Relaxed structures from a DFT study of the reaction In(CH3)2* → InCH3* + CH3* (decomposition of an adsorbed fragment; the group's CH3 moves to a surface As atom that is bonded to its site, and its In atom bonds to a surface As atom that is two bonds from its site) at a threefold atom at the trench's edge and the dimer atom that it bears (Ga-CH3 and As-In(CH3)2) on otherwise clean GaAs(001)-β2(2×4)

They can include metastable forms and reference structures, such as a clean host or a free molecule. Learned potentials proposed many of the starting structures, and made any amorphous part.

A slab (As56C3Ga44H33In), relaxed in r2SCAN+rVV10 with the first 56 atoms held:
137
Lattice="15.9741 0 0 0 15.9741 0 0 0 27.5" pbc="T T F"
H 0.833 0 6
H 3.16 0 6
H 7.154 0 6
H 8.82 0 6
H 11.147 0 6
H 15.141 0 6
H 3.16 3.994 6
H 4.827 3.994 6
H 7.154 3.994 6
H 11.147 3.994 6
H 12.814 3.994 6
H 15.141 3.994 6
H 0.833 7.987 6
H 3.16 7.987 6
H 7.154 7.987 6
H 8.82 7.987 6
H 11.147 7.987 6
H 15.141 7.987 6
H 3.16 11.981 6
H 4.827 11.981 6
H 7.154 11.981 6
H 11.147 11.981 6
H 12.814 11.981 6
H 15.141 11.981 6
As 1.997 0 6.994
As 5.99 0 6.994
As 9.984 0 6.994
As 13.977 0 6.994
As 1.997 3.994 6.994
As 5.99 3.994 6.994
As 9.984 3.994 6.994
As 13.977 3.994 6.994
As 1.997 7.987 6.994
As 5.99 7.987 6.994
As 9.984 7.987 6.994
As 13.977 7.987 6.994
As 1.997 11.981 6.994
As 5.99 11.981 6.994
As 9.984 11.981 6.994
As 13.977 11.981 6.994
Ga 1.997 1.997 8.406
Ga 5.99 1.997 8.406
Ga 9.984 1.997 8.406
Ga 13.977 1.997 8.406
Ga 1.997 5.99 8.406
Ga 5.99 5.99 8.406
Ga 9.984 5.99 8.406
Ga 13.977 5.99 8.406
Ga 1.997 9.984 8.406
Ga 5.99 9.984 8.406
Ga 9.984 9.984 8.406
Ga 13.977 9.984 8.406
Ga 1.997 13.977 8.406
Ga 5.99 13.977 8.406
Ga 9.984 13.977 8.406
Ga 13.977 13.977 8.406
As 11.978 1.958 9.746
As 4.001 1.986 9.782
As 0.048 2.081 9.76
As 8.003 2.093 9.796
As 8.005 5.925 9.812
As 4.015 5.995 9.812
As 11.963 9.925 9.779
As 4.023 9.974 9.828
As 8.009 10.043 9.821
As 0.049 10.06 9.763
As 8.004 13.905 9.802
As 4.009 13.977 9.798
As 15.956 5.95 9.899
As 12.042 6.001 9.92
As 15.956 13.942 9.898
As 12.052 13.987 9.892
Ga 8.054 0.016 11.058
Ga 8.098 7.977 11.128
Ga 4.068 0.001 11.157
Ga 12.338 0.077 11.221
Ga 15.78 0.11 11.16
Ga 4.06 3.972 11.226
Ga 4.134 7.975 11.21
Ga 15.762 8.086 11.162
Ga 12.23 11.888 11.23
Ga 12.161 3.872 11.264
Ga 8.071 4.007 11.347
Ga 12.225 8.058 11.324
Ga 15.913 11.91 11.345
Ga 4.081 11.994 11.254
Ga 8.059 11.982 11.329
Ga 15.898 3.923 11.357
As 10.15 0.025 12.397
As 1.946 0.019 12.453
As 6.085 0.015 12.452
As 1.958 7.988 12.452
As 6.155 7.949 12.561
As 10.069 7.893 12.607
As 6.002 3.949 12.733
As 10.107 4.01 12.711
As 10.127 12.071 12.73
As 14.075 0.737 12.816
As 14.015 3.274 12.805
As 2.088 3.99 12.759
As 14.068 8.726 12.824
As 14.03 11.265 12.808
As 2.087 11.992 12.757
As 6.043 12.043 12.793
Ga 9.507 1.91 13.741
Ga 9.616 9.947 13.743
Ga 2.687 1.859 13.82
Ga 2.68 6.132 13.808
Ga 2.65 9.848 13.802
Ga 2.673 14.139 13.803
Ga 9.468 14.189 13.8
Ga 5.972 9.876 14.022
Ga 6.07 1.825 14.069
Ga 6.091 6.036 14.097
Ga 6.078 14.22 14.1
Ga 9.989 5.977 14.266
H 12.518 6.189 14.64
C 11.655 6.136 15.307
As 8.043 1.359 15.55
As 7.972 5.399 15.532
As 7.989 9.749 15.487
As 4.145 1.261 15.604
As 4.142 6.749 15.598
As 4.114 9.258 15.596
As 4.128 14.727 15.6
As 8.029 14.828 15.595
H 11.636 7.042 15.916
H 11.77 5.272 15.963
H 8.233 12.219 16.054
C 7.911 11.35 16.623
In 7.49 7.486 16.873
H 6.883 11.494 16.957
H 8.565 11.218 17.482
H 5.809 8.781 18.543
C 6.702 8.191 18.749
H 7.444 8.822 19.239
H 6.448 7.351 19.392

A slab (As56C3Ga44H33In), relaxed in r2SCAN+rVV10 with the first 56 atoms held:
137
Lattice="15.9741 0 0 0 15.9741 0 0 0 27.5" pbc="T T F"
H 0.833 0 6
H 3.16 0 6
H 7.154 0 6
H 8.82 0 6
H 11.147 0 6
H 15.141 0 6
H 3.16 3.994 6
H 4.827 3.994 6
H 7.154 3.994 6
H 11.147 3.994 6
H 12.814 3.994 6
H 15.141 3.994 6
H 0.833 7.987 6
H 3.16 7.987 6
H 7.154 7.987 6
H 8.82 7.987 6
H 11.147 7.987 6
H 15.141 7.987 6
H 3.16 11.981 6
H 4.827 11.981 6
H 7.154 11.981 6
H 11.147 11.981 6
H 12.814 11.981 6
H 15.141 11.981 6
As 1.997 0 6.994
As 5.99 0 6.994
As 9.984 0 6.994
As 13.977 0 6.994
As 1.997 3.994 6.994
As 5.99 3.994 6.994
As 9.984 3.994 6.994
As 13.977 3.994 6.994
As 1.997 7.987 6.994
As 5.99 7.987 6.994
As 9.984 7.987 6.994
As 13.977 7.987 6.994
As 1.997 11.981 6.994
As 5.99 11.981 6.994
As 9.984 11.981 6.994
As 13.977 11.981 6.994
Ga 1.997 1.997 8.406
Ga 5.99 1.997 8.406
Ga 9.984 1.997 8.406
Ga 13.977 1.997 8.406
Ga 1.997 5.99 8.406
Ga 5.99 5.99 8.406
Ga 9.984 5.99 8.406
Ga 13.977 5.99 8.406
Ga 1.997 9.984 8.406
Ga 5.99 9.984 8.406
Ga 9.984 9.984 8.406
Ga 13.977 9.984 8.406
Ga 1.997 13.977 8.406
Ga 5.99 13.977 8.406
Ga 9.984 13.977 8.406
Ga 13.977 13.977 8.406
As 11.978 1.958 9.746
As 4.001 1.986 9.782
As 0.048 2.08 9.76
As 8.003 2.092 9.796
As 8.005 5.926 9.812
As 4.015 5.995 9.812
As 11.963 9.926 9.779
As 4.023 9.974 9.828
As 8.009 10.043 9.822
As 0.048 10.06 9.763
As 8.004 13.905 9.802
As 4.009 13.976 9.799
As 15.955 5.95 9.899
As 12.042 6.002 9.92
As 15.956 13.941 9.897
As 12.052 13.987 9.891
Ga 8.056 0.016 11.058
Ga 8.098 7.977 11.13
Ga 4.07 0 11.156
Ga 12.339 0.077 11.221
Ga 15.78 0.109 11.16
Ga 4.06 3.972 11.226
Ga 4.134 7.975 11.21
Ga 15.763 8.086 11.162
Ga 12.231 11.888 11.229
Ga 12.161 3.872 11.263
Ga 8.071 4.007 11.346
Ga 12.225 8.059 11.324
Ga 15.914 11.91 11.346
Ga 4.081 11.993 11.256
Ga 8.059 11.982 11.329
Ga 15.898 3.922 11.356
As 10.152 0.025 12.397
As 1.947 0.019 12.452
As 6.086 0.017 12.452
As 1.957 7.988 12.452
As 6.154 7.948 12.562
As 10.07 7.894 12.61
As 6.002 3.95 12.732
As 10.106 4.011 12.709
As 10.128 12.072 12.728
As 14.075 0.736 12.816
As 14.015 3.274 12.804
As 2.087 3.99 12.758
As 14.067 8.727 12.824
As 14.03 11.266 12.807
As 2.087 11.991 12.758
As 6.043 12.042 12.795
Ga 9.508 1.91 13.74
Ga 9.617 9.949 13.743
Ga 2.687 1.859 13.819
Ga 2.68 6.131 13.806
Ga 2.652 9.845 13.804
Ga 2.675 14.14 13.803
Ga 9.47 14.188 13.8
Ga 5.971 9.874 14.025
Ga 6.071 1.827 14.068
Ga 6.088 6.035 14.098
Ga 6.078 14.221 14.099
Ga 9.987 5.974 14.266
H 12.518 6.158 14.646
C 11.652 6.124 15.31
As 8.044 1.359 15.549
As 7.97 5.398 15.532
As 7.988 9.744 15.487
As 4.145 1.263 15.604
As 4.141 6.744 15.598
As 4.114 9.253 15.6
As 4.129 14.729 15.6
As 8.031 14.828 15.594
H 11.644 7.036 15.911
H 11.753 5.264 15.975
H 8.064 12.23 16.036
C 7.898 11.336 16.633
In 7.505 7.485 16.878
H 6.907 11.38 17.084
H 8.659 11.272 17.409
H 5.683 8.504 18.58
C 6.71 8.182 18.755
H 7.296 9.028 19.111
H 6.721 7.382 19.493

A slab (As56C3Ga44H33In), relaxed in r2SCAN+rVV10 with the first 56 atoms held:
137
Lattice="15.9741 0 0 0 15.9741 0 0 0 27.5" pbc="T T F"
H 0.833 0 6
H 3.16 0 6
H 7.154 0 6
H 8.82 0 6
H 11.147 0 6
H 15.141 0 6
H 3.16 3.994 6
H 4.827 3.994 6
H 7.154 3.994 6
H 11.147 3.994 6
H 12.814 3.994 6
H 15.141 3.994 6
H 0.833 7.987 6
H 3.16 7.987 6
H 7.154 7.987 6
H 8.82 7.987 6
H 11.147 7.987 6
H 15.141 7.987 6
H 3.16 11.981 6
H 4.827 11.981 6
H 7.154 11.981 6
H 11.147 11.981 6
H 12.814 11.981 6
H 15.141 11.981 6
As 1.997 0 6.994
As 5.99 0 6.994
As 9.984 0 6.994
As 13.977 0 6.994
As 1.997 3.994 6.994
As 5.99 3.994 6.994
As 9.984 3.994 6.994
As 13.977 3.994 6.994
As 1.997 7.987 6.994
As 5.99 7.987 6.994
As 9.984 7.987 6.994
As 13.977 7.987 6.994
As 1.997 11.981 6.994
As 5.99 11.981 6.994
As 9.984 11.981 6.994
As 13.977 11.981 6.994
Ga 1.997 1.997 8.406
Ga 5.99 1.997 8.406
Ga 9.984 1.997 8.406
Ga 13.977 1.997 8.406
Ga 1.997 5.99 8.406
Ga 5.99 5.99 8.406
Ga 9.984 5.99 8.406
Ga 13.977 5.99 8.406
Ga 1.997 9.984 8.406
Ga 5.99 9.984 8.406
Ga 9.984 9.984 8.406
Ga 13.977 9.984 8.406
Ga 1.997 13.977 8.406
Ga 5.99 13.977 8.406
Ga 9.984 13.977 8.406
Ga 13.977 13.977 8.406
As 11.978 1.958 9.746
As 4.001 1.985 9.782
As 0.048 2.08 9.76
As 8.003 2.093 9.796
As 8.005 5.925 9.812
As 4.015 5.996 9.812
As 11.963 9.925 9.779
As 4.023 9.974 9.828
As 8.009 10.042 9.822
As 0.049 10.06 9.764
As 8.004 13.905 9.802
As 4.009 13.978 9.798
As 15.956 5.95 9.899
As 12.042 6.002 9.92
As 15.957 13.941 9.897
As 12.052 13.986 9.891
Ga 8.055 0.017 11.058
Ga 8.099 7.976 11.13
Ga 4.07 0.001 11.157
Ga 12.339 0.076 11.22
Ga 15.78 0.109 11.16
Ga 4.06 3.972 11.226
Ga 4.134 7.976 11.211
Ga 15.765 8.086 11.162
Ga 12.231 11.888 11.229
Ga 12.159 3.872 11.265
Ga 8.072 4.007 11.347
Ga 12.224 8.058 11.324
Ga 15.914 11.91 11.346
Ga 4.081 11.994 11.255
Ga 8.06 11.981 11.329
Ga 15.899 3.922 11.357
As 10.151 0.027 12.397
As 1.947 0.019 12.452
As 6.086 0.016 12.453
As 1.959 7.988 12.455
As 6.155 7.949 12.561
As 10.07 7.89 12.61
As 6.002 3.949 12.732
As 10.105 4.015 12.712
As 10.128 12.072 12.729
As 14.075 0.736 12.815
As 14.016 3.272 12.803
As 2.088 3.99 12.759
As 14.069 8.727 12.823
As 14.03 11.265 12.807
As 2.089 11.991 12.758
As 6.043 12.043 12.792
Ga 9.507 1.912 13.741
Ga 9.618 9.947 13.742
Ga 2.688 1.858 13.82
Ga 2.683 6.131 13.808
Ga 2.655 9.846 13.806
Ga 2.674 14.14 13.803
Ga 9.469 14.191 13.799
Ga 5.973 9.875 14.022
Ga 6.071 1.826 14.069
Ga 6.09 6.035 14.095
Ga 6.078 14.219 14.1
Ga 10 5.979 14.279
H 12.249 6.985 15.037
H 12.273 5.223 15.191
C 11.663 6.116 15.341
As 8.045 1.357 15.548
As 7.971 5.408 15.531
As 7.991 9.756 15.486
As 4.145 1.262 15.604
As 4.145 6.746 15.599
As 4.12 9.255 15.601
As 4.128 14.729 15.599
As 8.029 14.827 15.594
H 8.347 12.206 16.084
H 11.426 6.2 16.402
C 7.918 11.362 16.619
In 7.482 7.497 16.868
H 6.878 11.577 16.863
H 8.485 11.186 17.531
H 6.246 9.15 18.639
C 6.707 8.172 18.762
H 5.97 7.458 19.125
H 7.528 8.24 19.477
